| formula | space group | case | method | workfunction [eV] | measured |
|---|---|---|---|---|---|
| tetragonal CeC2 | I4/mmm | (110) surface, 10.5 Å film | r2SCAN+D4 | 2.5 | CeC2 (I4/mmm): work function = 2.49 eV |